First-principles data

When TiPd2Zn (space group P4/mmm) is calculated with AM05, the D(E) averaged from about 0.4 eV below to about 0.4 eV above EF is 0.872 states/eV per atom. When a (010)-oriented surface of InSn (space group Cmme, orthorhombic) (4.6 Å film) is calculated with DFT (PBE), the D(E) averaged from about 0.2 eV below to about 0.2 eV above EF is 0.762 states/eV per atom. When a sheet of BAs (space group Fmm2) (2 layers) is calculated with rVV10, the nearest-neighbor distance averaged over all atoms is 1.968 Å. We ran rev-vdW-DF2 on a neutral molybdenum-on-selenium antisite (next to 3 Ta) in TaMoSe4 (space group P-6m2, hexagonal) (24-atom cell) and found that its mean outward relaxation of the nearest neighbours around the defect is -0.093 Å and its largest displacement magnitude among host-lattice atoms is 0.277 Å. We ran GW (G₀W₀@PBE) on Li4AlGa3C4 (space group P-43m, cubic) and found that its calculated energy gap is 1.58 eV. We ran DFT (PBEsol) on Hg2ZnSeTe2 (space group Imm2, orthorhombic) and found that its unit-cell parameter a is 4.389 Å, its unit-cell edge length b is 4.423 Å and its unit cell dimension c is 18.72 Å. When a (010)-oriented surface of Sc2TiSiO7 (space group Cm, monoclinic) (13.0 Å film) is calculated with PW91, the calculated energy gap is 3.83 eV. We ran DFT (r2SCAN) on WMoSe2Te2 (space group Pm, monoclinic) (remark: doubtful: it includes the strain energy of another functional's geometry) and found that its ΔHf is -0.43 eV per atom. When W6Ta (space group P-1, triclinic) is calculated with DFT (r2SCAN), the mean atomic volume is 16.1 Å^3/atom. We ran DFT (PBEsol) on YSc2Al3N6 (space group P2/m) and found that its conduction-band effective mass is 0.26 m₀. We ran DFT (LDA) on TaNbTe4 (space group P-6m2, hexagonal) (remark: doubtful) and found that its D(E) averaged from about 0.4 eV below to about 0.4 eV above EF is 0.780 states/eV per atom. Measurements on HfC (phase not stated) find a mean surface energy of 2.13 J/m² (1723 K, multiphase equilibrium). We ran DFT (PBE) on a (110)-oriented surface of rock-salt hafnium(IV) carbide (space group Fm-3m, cubic) (6.5 Å film) (remark: doubtful: it includes the strain energy of another functional's geometry) and found that its surface energy γ is 3.56 J/m². When a neutral V-on-Hf antisite (site 2 of 2) in Hf2TiVO8 (space group Cmm2) (24-atom cell) is calculated with MS2, the D(E) averaged from about 0.4 eV below to about 0.4 eV above EF is 0.158 states/eV per atom, the degree of spin polarisation around EF is 99.87 %, the net spin magnetisation per cell is 3 μB and the largest on-site spin moment is 1.091 μB. When Ba2SrCaTi4O12 (space group Imm2, orthorhombic) is calculated with MACE-MPA-0 (machine-learned potential) (remark: doubtful: the cell and its end members may not have kept one structure), the BaSrTi2O6–BaCaTi2O6 mixing energy (Cm endmembers as reference) is 1.146 meV/atom. We ran DFT (PBEsol) on the (001) surface of Zr2N2O (space group Pnma) (4.2 Å film) and found that its nearest-neighbor distance averaged over all atoms is 1.967 Å, its vertical distance between the film's topmost and bottommost nuclei is 3.509 Å and its separation of the closest pair of atoms is 1.942 Å. Experiment gives CdTe (F-43m) an ionisation energy of 5.8 eV. When a (10-10)-oriented surface of hexagonal cadmium(II) telluride (4.0 Å film) is calculated with HSE06@PBE, the VBM depth below vacuum is 5.82 eV. We ran DFT (PBEsol) on a (100)-oriented surface of In2GaAs2Sb (space group Imm2, orthorhombic) (8.6 Å film) and found that its conduction band minimum below the vacuum level is 3.92 eV. We ran PBE+D3(BJ) on a sheet of ZrSnSe4 (space group C2/m, monoclinic) (1 layer) and found that its D(E) averaged from about 0.2 eV below to about 0.2 eV above EF is 0.204 states/eV per atom. When a (11-20)-oriented surface of InGaAs2 (space group P3m1, trigonal) (4.1 Å film) is calculated with DFT (LDA), the conduction band minimum below the vacuum level is 3.96 eV. When the (100) surface of TaMoN (space group P4/nmm) (7.7 Å film) is calculated with PET-MAD-S 1.6 (machine-learned potential), the surface energy γ is 3.39 J/m². We ran DFT (PBE) on the (001) surface of MgSiO3 (space group C2/m) (5.6 Å film) and found that its VBM depth below vacuum is 6.40 eV. We ran LAK on a (010)-oriented surface of In2AlPAs2 (space group Cm, monoclinic) (8.3 Å film) and found that its VBM depth below vacuum is 5.51 eV. We ran DFT (PBE) on Ge substituting for B in BAlSb2 (space group R3m) (1 in 7) and found that its unit-cell parameter a is 4.119 Å, its unit cell dimension c is 20.45 Å, its average bond length at the dopant site (4 nearest neighbors) is 2.780 Å and its ΔV/V (per-atom volumes) is 3.719 %. When the neutral nitrogen vacancy (site 4 of 4) in Zn2SnGeN4 (space group Pc, monoclinic) (32-atom cell) is calculated with DFT (r2SCAN), the largest on-site spin moment is 0.092 μB. We ran MACE-MPA-0 (machine-learned potential) on a (11-20)-oriented surface of InAlCO (space group P3m1, trigonal) (3.4 Å film) and found that its surface energy γ is 0.83 J/m². When bulk SiC (2H, P63mc) is measured, the band gap is 3.33 eV. When a (10-10)-oriented surface of 2H-carborundum (space group P63mc, hexagonal) (21.4 Å film, hydrogen-capped) is calculated with HSE06@PBE, the calculated energy gap is 3.42 eV. We ran DFT (LDA) on the neutral oxygen vacancy (site 4 of 4) in HAl5O8 (space group P63mc, hexagonal) (28-atom cell) and found that its calculated maximum gap around the Fermi energy is 3.694 eV and its calculated occupied-unoccupied gap is 3.694 eV. We ran r2SCAN+rVV10 on the (110) surface of BaSi2 (space group I41/amd) (5.0 Å film) (remark: doubtful: it includes the strain energy of another functional's geometry) and found that its surface energy γ is 0.65 J/m². We ran MACE-MPA-0 (machine-learned potential) on a (010)-oriented surface of IrPtSi2 (space group P21/m, monoclinic) (3.5 Å film) and found that its surface energy γ is 1.27 J/m². When In3AlO6 (space group Cm, monoclinic) is calculated with DFT (LDA) (remark: doubtful), the hole effective mass (harmonic mean over directions) is 3.523 m₀. When the neutral germanium vacancy (site 6 of 6) in SiGe (space group Cm, monoclinic) (36-atom cell, Ge-rich) is calculated with MACE-MPA-0 (machine-learned potential), the E_f is 2.61 eV. In experiments on SnO (P4/nmm), the electron affinity is 3.8 eV (printed film about 4 nm thick, UPS). When a sheet of alpha-tin(II) oxide (space group P4/nmm, tetragonal) (4 layers) is calculated with r2SCAN+D3(BJ), the conduction band minimum below the vacuum level is 3.87 eV.